Simulation summary

r²SCAN gives Au (gold) (Fm-3m) (biaxially strained by +1.5% in the (111) plane) (remark: doubtful: the k-mesh, or the interpolation on it, may be too coarse) a strain perpendicular to the (111) plane of -2.237 %.